| Crystal | System | Theory | Remark | Result |
|---|---|---|---|---|
| β-Si3N4 | carbon–vacancy defect pair (C_N–V_N), charge 0, on the N site with 3 Si at 1.73 Å and the N site with 3 Si at 1.73 to 1.74 Å, atom: C with 3 Si at 1.68 to 1.77 Å, part of the defect | HSE06 ΔSCF on r2SCAN geometries | such values missed their lab check | core-level C 1s binding-energy shift (relative to C on Si's site at charge 0) -7.72 eV |
| adsorbate-free W(110) | C atom (in CO; bonded to O, and to 3 W of the surface) of reacted tricarbonyl(2,3-dimethylbutadiene)ruthenium (split into C8H10O2Ru (on W) and CO (on W)), coverage = 0.88/nm2 | RPBE ΔSCF on r2SCAN+rVV10 geometries | not checked against measurements; other products may be lower | core-level C 1s binding-energy shift (relative to C bonded to O and Ru in gaseous Ru(dmbd)(CO)3, after adding the adsorbate-free surface's work function) -2.86 eV |
| hydroxylated m-HfO2(-111) slab with 2.3 singly coordinated and 2.3 bridge-bonded OH groups per nm² of surface | C atom (bonded to 2 H, C and Ru; one of 2 alike) of intact adsorbed tricarbonyl(2,3-dimethylbutadiene)ruthenium, coverage = 0.76/nm2 | HSE06 ΔSCF on r2SCAN+rVV10 geometries | not checked against measurements | core-level C 1s binding-energy shift (relative to C bonded to 2 H, C and Ru in gaseous Ru(dmbd)(CO)3) -0.01 eV |
| (2×1)-reconstructed Si(100) surface with one Si–OH and one Si–H per dimer, all Si–OH on the same side of the row | C atom (bonded to 3 H and Ga; one of 3 alike) of intact adsorbed GaMe3, coverage = 0.85/nm2 | r2SCAN ΔSCF on r2SCAN+rVV10 geometries | not checked against measurements | core-level C 1s binding-energy shift (relative to C bonded to 3 H and Ga in gaseous GaMe3) -1.97 eV; initial-state part of the C 1s shift (relative to C bonded to 3 H and Ga in gaseous GaMe3) -0.49 eV; final-state (screening) part of the C 1s shift (relative to C bonded to 3 H and Ga in gaseous GaMe3) -1.48 eV |
| dried a-SiO2 slab with a free OH coverage of 1.4 nm⁻² and strained Si exposed at the surface | C atom (bonded to 2 H and 2 C) of intact adsorbed EtCOOH, coverage = 0.69/nm2 | PBEsol ΔSCF on r2SCAN+rVV10 geometries | not checked against measurements; one small patch, and a learned potential made the glass; the surface is metastable, as it has a lower form; at best metastable, as a reacted form is lower | core-level C 1s binding-energy shift (relative to C bonded to 2 H and 2 C in gaseous EtCOOH) 0.55 eV |
| bare MgO(100) | C atom (bonded to H, N and 2 C; one of 2 alike) of intact adsorbed SiH3(NiPr2), coverage 0.71 per nm² | r2SCAN ΔSCF on r2SCAN+rVV10 geometries | not checked against measurements | core-level C 1s binding-energy shift (relative to C bonded to H, N and 2 C in gaseous SiH3(NiPr2)) -1.59 eV; initial-state part of the C 1s shift (relative to C bonded to H, N and 2 C in gaseous SiH3(NiPr2)) -0.65 eV; final-state (screening) part of the C 1s shift (relative to C bonded to H, N and 2 C in gaseous SiH3(NiPr2)) -0.94 eV |
| clean (110)-oriented NiAl surface | C atom (bonded to 2 F, and to Ni of the surface) of intact adsorbed CF2, coverage = 1.08/nm2 | RPBE ΔSCF on r2SCAN+rVV10 geometries | not checked against measurements; at best metastable, as a reacted form is lower | core-level C 1s binding-energy shift (relative to C bonded to 2 F in gaseous CF2, after adding the adsorbate-free surface's work function) -6.24 eV |
| H-covered Ru(0001) (θ = 1 ML, fcc sites) | C atom (in C9H24NO3Si, which has no bond to the surface; bonded to 3 H and C; one of 3 alike) of reacted (3-aminopropyl)triethoxysilane (turned into C9H24NO3Si (with H from the slab, with no bond to the surface)), coverage = 0.63/nm2 | PBEsol ΔSCF on r2SCAN+rVV10 geometries | not checked against measurements; other products may be lower; the hole is probably overscreened in this small cell | core-level C 1s binding-energy shift (relative to C bonded to 3 H and C in gaseous APTES, after adding the adsorbate-free surface's work function) 0.02 eV |